Simulation summary

With PBEsol, we obtain for silica [P6₂22, no. 180] (+1.2% biaxial strain in the (0001) plane) a lattice constant a of 5.141 Å, a lattice constant c of 5.478 Å, a density of 2.387 g/cm³, a mean distance to the nearest neighbour of 1.619 Å, a shortest distance from O to its first shell of neighbours of 1.619 Å and a longest distance from O to its first shell of neighbours of 1.619 Å. When unstrained SiO2 (β-quartz, P6222) is measured, a = 5.01, c = 5.446 Å and the density is 2533 kg/m³, or 2.533 g/cm³ (high-temperature phase).
Calculations on a free-standing 2D crystal of In₄TeSeS₂ (+1% uniaxial strain in its plane, at right angles to a shortest lattice vector) with HSE06@PBE yield a calculated band gap of 2.0 eV.
With PW91, we obtain for ordered CdSe₀.₂₅Te₀.₇₅ [Cm, no. 8] (+2.4% biaxial strain in the (100) plane, other dimensions held) a hole mass (harmonic mean over directions) of 0.117 m_e, an energy relative to the unstrained cell of 10.65 meV/atom and a mean in-plane stress, positive in tension of 1.914 GPa.
With PET-MAD-S 1.6 (machine-learned potential), we obtain for δ-AuSn [P63/mmc] (-4.5% biaxial strain in the (11-20) plane, other dimensions held) an energy relative to the unstrained cell of 57.44 meV/atom and a mean in-plane stress, positive in tension of -10.20 GPa.
Calculations on La₂BiAlO₆ [P6̄m2, no. 187] with MACE-MPA-0 (machine-learned potential) yield a lowest optical phonon at the zone centre (negative if imaginary) of -217.0 cm⁻¹.
Calculations on copper aluminum ditelluride [P3m1, no. 156] (+0.5% biaxial strain in the (0001) plane) with PBEsol yield a volume of 27 Å³/atom.
Calculations on SnTiS4 [P3m1] with PET-MAD-S 1.6+D3(BJ) (machine-learned potential) yield an elastic constant C44 of 8.58 GPa and a Poisson's ratio (Hill average) of 0.258.
Calculations on a free-standing 2D crystal of GeSSe (on the lattice of SnSSe) with PBE yield a mean electron effective mass of 0.35 m_e.